1. tetragonal ScTiCo₂ (P4/mmm): r2SCAN meta-GGA Sc-site Vzz 1.09 ×10²¹ V/m², η of the EFG at Sc 0.00, unsigned quadrupole coupling constant (QCC) of Sc 5.81 MHz, frequency of the uppermost Sc NQR line 1.25 MHz, Ti-site Vzz -0.74 ×10²¹ V/m², η of the EFG at Ti 0.00
2. cubic SrY₁₂Ni₆ (Im3̄): r2SCAN meta-GGA Y-site Vzz -5.50 ×10²¹ V/m², η of the EFG at Y 0.50, Sr-site Vzz 0.00 ×10²¹ V/m², Ni-site Vzz 7.45 ×10²¹ V/m², η of the EFG at Ni 0.39, unsigned quadrupole coupling constant (QCC) of Ni 29.2 MHz
3. Mg5In2Ga5 (C2/m): r2SCAN meta-GGA In-site Vzz 5.76 ×10²¹ V/m², η of the EFG at In 0.97, unsigned quadrupole coupling constant (QCC) of In 107 MHz, frequency of the uppermost In NQR line 16.5 MHz
4. tetragonal Sr₄As₂N (I4/mmm): r2SCAN+rVV10 As-site Vzz -2.49 ×10²¹ V/m², η of the EFG at As 0.00, unsigned quadrupole coupling constant (QCC) of As 18.7 MHz, frequency of the uppermost As NQR line 9.36 MHz, N-site Vzz -0.19 ×10²¹ V/m², η of the EFG at N 0.00
5. monoclinic K₃NaFeCl₆ (C2/c): r2SCAN+U+rVV10 Na-site Vzz -0.61 ×10²¹ V/m², η of the EFG at Na 0.07, unsigned quadrupole coupling constant (QCC) of Na 1.53 MHz, frequency of the uppermost Na NQR line 0.767 MHz, Fe-site Vzz 20.3 ×10²¹ V/m², η of the EFG at Fe 0.10
6. monoclinic C₇H₇CaNO₆ (C2/c): r2SCAN+rVV10 Ca-site Vzz -1.75 ×10²¹ V/m², η of the EFG at Ca 0.78, unsigned quadrupole coupling constant (QCC) of Ca 1.72 MHz, frequency of the uppermost Ca NQR line 0.346 MHz, N-site Vzz -8.83 ×10²¹ V/m², η of the EFG at N 0.26
7. tetragonal Ca₂CuAl₇ (P4̄m2): r2SCAN meta-GGA Ca-site Vzz 0.95 ×10²¹ V/m², η of the EFG at Ca 0.49, unsigned quadrupole coupling constant (QCC) of Ca 0.934 MHz, frequency of the uppermost Ca NQR line 0.195 MHz, Cu-site Vzz -1.66 ×10²¹ V/m², η of the EFG at Cu 0.00
8. orthorhombic Ti₉Nb₄Al₁₁ (Cmmm): r2SCAN meta-GGA Nb-site Vzz 1.40 ×10²¹ V/m², η of the EFG at Nb 0.93, unsigned quadrupole coupling constant (QCC) of Nb 10.8 MHz, frequency of the uppermost Nb NQR line 1.67 MHz
9. Sr3Mg4Pt4 (Immm): r2SCAN meta-GGA Mg-site Vzz -0.33 ×10²¹ V/m², η of the EFG at Mg 0.42, unsigned quadrupole coupling constant (QCC) of Mg 1.58 MHz, frequency of the uppermost Mg NQR line 0.460 MHz
10. monoclinic RbNbI₆ (C2/c): r2SCAN+rVV10 Rb-site Vzz 0.23 ×10²¹ V/m², η of the EFG at Rb 0.83, unsigned quadrupole coupling constant (QCC) of Rb 0.728 MHz, frequency of the uppermost Rb NQR line 0.403 MHz, Nb-site Vzz -1.00 ×10²¹ V/m², η of the EFG at Nb 0.97
11. rhombohedral TlAcSe₂ (R3̄m): r2SCAN+rVV10 Tl-site Vzz -3.19 ×10²¹ V/m², η of the EFG at Tl 0.00, Ac-site Vzz 9.01 ×10²¹ V/m², η of the EFG at Ac 0.00, Se-site Vzz 1.75 ×10²¹ V/m², η of the EFG at Se 0.00
12. monoclinic YSnTe₃ (C2/m): r2SCAN+rVV10 Y-site Vzz -3.03 ×10²¹ V/m², η of the EFG at Y 0.10, Sn-site Vzz -13.9 ×10²¹ V/m², η of the EFG at Sn 0.02
13. Sm3Ru2Ge4 (C2/m): r2SCAN meta-GGA Ru-site Vzz 4.24 ×10²¹ V/m², η of the EFG at Ru 0.15, unsigned quadrupole coupling constant (QCC) of Ru 47.2 MHz, frequency of the uppermost Ru NQR line 14.1 MHz
14. tetragonal Y₂MgCoC (P4/mmm): r2SCAN meta-GGA Y-site Vzz -13.9 ×10²¹ V/m², η of the EFG at Y 0.49, Mg-site Vzz -1.02 ×10²¹ V/m², η of the EFG at Mg 0.00, unsigned quadrupole coupling constant (QCC) of Mg 4.88 MHz, frequency of the uppermost Mg NQR line 1.47 MHz
15. BaAg2Te2 (P-3m1): r2SCAN+rVV10 Te-site Vzz -4.61 ×10²¹ V/m², η of the EFG at Te 0.00
16. cubic AgCu₃Mn₄O₁₂ (Im3̄): r2SCAN+U Ag-site Vzz 0.00 ×10²¹ V/m², Cu-site Vzz -9.50 ×10²¹ V/m², η of the EFG at Cu 0.12, unsigned quadrupole coupling constant (QCC) of Cu 50.5 MHz, frequency of the uppermost Cu NQR line 25.3 MHz, Mn-site Vzz -0.21 ×10²¹ V/m²
17. Fe3Sn2Ge (P6/mmm): r2SCAN meta-GGA Fe-site Vzz -5.93 ×10²¹ V/m², η of the EFG at Fe 0.56, Sn-site Vzz -19.5 ×10²¹ V/m², η of the EFG at Sn 0.00, Ge-site Vzz 24.9 ×10²¹ V/m², η of the EFG at Ge 0.00
18. orthorhombic Rb₂FeCrSe₄ (Fddd): r2SCAN+rVV10 Rb-site Vzz 1.33 ×10²¹ V/m², η of the EFG at Rb 0.10, unsigned quadrupole coupling constant (QCC) of Rb 4.31 MHz, frequency of the uppermost Rb NQR line 2.16 MHz, Fe-site Vzz -1.63 ×10²¹ V/m², η of the EFG at Fe 0.31
19. tetragonal SrY₃Mg₄ (P4/mmm): r2SCAN meta-GGA Sr-site Vzz -0.06 ×10²¹ V/m², η of the EFG at Sr 0.00, unsigned quadrupole coupling constant (QCC) of Sr 0.406 MHz, frequency of the uppermost Sr NQR line 0.068 MHz, Mg-site Vzz 0.38 ×10²¹ V/m², η of the EFG at Mg 0.68
20. trigonal YAgP₂S₆ (P3̄1c): r2SCAN+rVV10 S-site Vzz 17.5 ×10²¹ V/m², η of the EFG at S 0.15, unsigned quadrupole coupling constant (QCC) of S 29.3 MHz, frequency of the uppermost S NQR line 14.7 MHz
21. orthorhombic Sr₂AcTaN₄ (Pmn2₁): r2SCAN meta-GGA Ta-site Vzz 17.7 ×10²¹ V/m², η of the EFG at Ta 0.46, unsigned quadrupole coupling constant (QCC) of Ta 1359 MHz, frequency of the uppermost Ta NQR line 285 MHz
22. orthorhombic CoPTe (Pca2₁): r2SCAN meta-GGA Co-site Vzz -3.73 ×10²¹ V/m², η of the EFG at Co 0.17, unsigned quadrupole coupling constant (QCC) of Co 37.9 MHz, frequency of the uppermost Co NQR line 8.10 MHz, P-site Vzz 8.48 ×10²¹ V/m², η of the EFG at P 0.10
23. cubic Ca₂La₆CoRu (Fm3̄m): r2SCAN meta-GGA Ru-site Vzz 0.00 ×10²¹ V/m²
24. Ag3PS4 (P-43n): r2SCAN meta-GGA Ag-site Vzz 13.4 ×10²¹ V/m², η of the EFG at Ag 0.00, P-site Vzz 0.00 ×10²¹ V/m², S-site Vzz 17.7 ×10²¹ V/m², η of the EFG at S 0.00, unsigned quadrupole coupling constant (QCC) of S 29.8 MHz